Within SevenNet-0+D3(BJ) (machine-learned potential), a neutral vacant Se site (site 4 of 4) in trigonal MgZnSSe [P3m1] (48-atom cell, from the pure elements) is found to have a formation energy of 3.84 eV.
Within DFT (PBE), a neutral Ag vacancy in rock-salt AgBr [Fm-3m] (32-atom cell, Ag-rich) is found to have a formation energy of 0.28 eV.
Within SCC-DFTB (tight binding), a neutral Si interstitial in diamond cubic Si [Fd-3m] (54-atom cell, from the pure elements) is found to have a formation energy of 6.71 eV.
A neutral vacant Al site (11-fold site) in trigonal CoAuAl3 [P3m1] (30-atom cell, from the pure elements) was studied in PET-MAD-S 1.6 (machine-learned potential), where its formation energy equals 2.16 eV.
Within PBE+D3(BJ), neutral S on the Se site in trigonal WMoS3Se [P3m1] (24-atom cell, from the pure elements) is found to have a formation energy of -0.56 eV.
Within DFT (r2SCAN), a neutral vacant Hf site (next to 6 C) in rhombohedral Hf2CN [R-3m] (32-atom cell, from the pure elements) (remark: doubtful: it includes the strain energy of another functional's geometry) is found to have a formation energy of 7.29 eV.
A neutral vacant Al site in cubic Al3InN4 [Pm-3m] (32-atom cell, from the pure elements) was studied in revPBE+D3(BJ) (remark: doubtful: it includes the strain energy of another functional's geometry), where its formation energy equals 5.45 eV.
Within DFT (PBE), a neutral Nb-on-Ti antisite (site 4 of 4) in Ti2NbAlC2 [P3m1] (48-atom cell, from the pure elements) is found to have a formation energy of 0.44 eV.
A neutral Pt vacancy in a sheet of PtPdS4 (36-atom cell, from the pure elements) was studied in DFT (PBE), where its formation energy equals 4.57 eV.
Within PET-MAD-S 1.6 (machine-learned potential), a neutral vacant Re site (site 1 of 2) in C14 Laves phase ZrRe2 (36-atom cell, Zr-rich) is found to have a formation energy of 1.95 eV.
Within optB88-vdW, a neutral W-on-Se antisite (site 2 of 4) in NbW3Se8 [P-6m2] (36-atom cell, from the pure elements) (remark: doubtful: it includes the strain energy of another functional's geometry) is found to have a formation energy of 5.27 eV.
Within DFT (r2SCAN), neutral O at an interstitial site in hexagonal CuH [P6_3mc] (48-atom cell, Cu-rich) (remark: doubtful: it includes the strain energy of another functional's geometry) is found to have a formation energy of -0.91 eV.
A neutral vacant As site (site 2 of 3) in triclinic In4Al2As3Sb3 [P1] (24-atom cell, from the pure elements) was studied in DFT (PBE), where its formation energy equals 2.41 eV.
Within DFT (PBEsol), a neutral vacant P site (site 1 of 2) in orthorhombic Ga4P3As [Amm2] (32-atom cell, from the pure elements) (remark: doubtful: it includes the strain energy of another functional's geometry) is found to have a formation energy of 3.21 eV.
Within PBE+D3, a neutral vacant Sn site (site 1 of 2) in orthorhombic PbSn3O8 [Cmmm] (24-atom cell, from the pure elements) (remark: doubtful: it includes the strain energy of another functional's geometry) is found to have a formation energy of 11.86 eV.
Within MACE-MPA-0+D3(BJ) (machine-learned potential), a neutral vacant Sc site in rhombohedral Sc2Te3 [R-3m] (35-atom cell, Te-rich) is found to have a formation energy of 0.92 eV.